DFT results

1. VSiF7 in P-1: r2SCAN+U+rVV10 atomic volume 14 Å³ per atom